Calculated properties

When an ultrathin sheet of ordered InTe₀.₅Se₀.₅ is calculated with HSE06@PBE, the calculated smallest direct gap is 1.811 eV.

When monoclinic Fe₄B₃ [C2/c, no. 15] is calculated with r²SCAN, the net magnetization is 1.1 Bohr magnetons per atom.

When Mg2AsI [R3m] (-1.5% uniaxial strain along [11-20]) is calculated with HSE06@PBE, the calculated smallest direct gap is 1.449 eV.

When tetragonal Hf₄N₃ [I4/mmm, no. 139] (-0.5% equibiaxial strain in (001)) is calculated with PBEsol, the density of states N(E) averaged over approximately E_F ± 0.2 eV is 0.423 states/eV per atom, the strain energy is 1.045 meV/atom and the mean in-plane stress (negative in compression) is -2.623 GPa.